Calculated properties

optB88-vdW//rev-vdW-DF2 run on Al(CH3)2 adsorbed on Al/Sc-terminated Al3Sc(111) precovered with 2.5 (MeCp) per nm², 2.03 nm² cell (remark: the same calculation in rev-vdW-DF2 missed its lab check on clean surfaces; the surface itself rearranges; may include a further rebuilding of the surface) finished: formation energy (against Al(s), CH4(g) and H2(g)) = 0.58 eV
DD-PBE0 run on nitrogen substituting for oxygen in amorphous gallium zinc oxide with Ga:Zn = 1:2, on O site, pre-defect bond distances 1.85 Å to Ga and 2.01/2.01/2.10 Å to Zn, EC − EF = 0, w.r.t. ½N2 and ½O2 (remark: a learned potential made the glass; not checked against measurements, and a related check on crystals missed; one site in one model; may include the glass's own relaxation) finished: formation energy (charge +1) = 6.92 eV, formation energy (charge -1) = 2.66 eV
r2SCAN+rVV10//rev-vdW-DF2 run on CH3CH2CH2CH2 on Al-terminated Ni2Al3(10-11) (remark: the same calculation in rev-vdW-DF2 missed its lab check) finished: formation energy (against CH4(g) and H2(g)) = 1.87 eV
HSE06 hybrid DFT run on H interstitial near the interface of SiO2 on the (0001) and (000-1) faces of 4H-SiC, model 3, 3.1 Å into the amorphous SiO2 from interface 1, the Si face, (0001), of 4H-SiC against SiO2, bonded to 1 O at charge +1, bonded to 1 Si at charge -1, Fermi level at the VBM of 4H-SiC, against H2 molecules (remark: one site in one model; its depth differs with its charge; not checked against measurements) finished: formation energy (charge +1) = -0.57 eV
r2SCAN+rVV10//rev-vdW-DF2 run on CH3CH(CH3)NC(CH3)N adsorbed on the mixed aluminum/nickel-terminated (110) face of NiAl already carrying 12.8 aluminum adatoms per square nanometer, lateral cell area: 0.94 nm² (remark: the same calculation in rev-vdW-DF2 missed its lab check on clean surfaces; the surface itself rearranges) finished: formation energy (against CH4(g), NH3(g) and H2(g)) = 3.26 eV, change in adsorption energy from the clean surface (positive if weaker) = -0.74 eV
DD-PBE0 run on interstitial O in amorphous Ga-Zn oxide (Ga:Zn = 1:1), at a site where it rests at charge 0 as a peroxide ion, with O bonded to Zn at 1.96 Å, Zn at 2.07 Å, and O bonded to Zn at 2.03 Å, Zn at 2.16 Å, Zn at 2.19 Å, Zn at 2.42 Å, Fermi level at the conduction band minimum, against ½O2 (remark: a learned potential made the glass; not checked against measurements, and a related check on crystals missed; one site in one model; may include the glass's own relaxation) finished: formation energy (charge 0) = 0.83 eV, formation energy (charge -2) = -3.33 eV
r2SCAN+rVV10//rev-vdW-DF2 run on SiH3/IrSi(011) (b < a < c setting, Si-terminated) with 15.3 Si/nm² preadsorbed, lateral cell area: 1.57 nm² (remark: the same calculation in rev-vdW-DF2 missed its lab check on clean surfaces; the layer is metastable) finished: formation energy (against SiH4(g) and H2(g)) = -1.09 eV
r2SCAN meta-GGA run on O interstitial defect in the vicinity of the monoclinic ZrO2(001)/a-SiO2 interface, 4.1 Å into the amorphous SiO2 from interface 1, bonded to 2 Si at charge 0, bonded to 2 Si at charge -2, Fermi level at the VBM of monoclinic ZrO2, against O2 molecules (remark: one site in one model; the defect moves or rebonds away from this site; not checked against measurements) finished: formation energy (charge 0) = 1.22 eV, formation energy (charge -1) = 3.88 eV
r2SCAN meta-GGA run on V_OH defect (one H inside an O vacancy) in a-In-Si-Zn-O with In:Si:Zn = 3:1:2, site average, EF at the conduction-band edge, referenced to ½O2 and ½H2 (remark: a learned potential made the glass; not checked against measurements) finished: formation energy (charge +1) = 2.95 eV
DD-PBE0 run on F interstitial in low-density amorphous InGaZnO4 (5.53 g/cm³), site where it relaxes to a fluoride ion at charge -1, F bonded to Ga at 2.03 Å, Zn at 2.27 Å, In at 2.58 Å, EF at the conduction band bottom, against ½F2 (remark: a learned potential made the glass; not checked against measurements; one site in one model; includes a lasting rearrangement of the glass) finished: formation energy (charge -1) = -3.48 eV
rev-vdW-DF2 run on atomic B on B-precovered Ir(211) (3.7 B/nm²), lateral cell area: 1.09 nm² (remark: this method missed its lab check on clean surfaces) finished: formation energy (against BH3(g) and H2(g)) = -1.20 eV, change in adsorption energy from the clean surface (positive if weaker) = 1.03 eV
RPBE//rev-vdW-DF2 run on AlH(CH3) adsorbate on D0₂₃-type ZrAl3(110), Al termination (remark: the same calculation in rev-vdW-DF2 missed its lab check) finished: formation energy (against Al(s) and CH4(g)) = 0.13 eV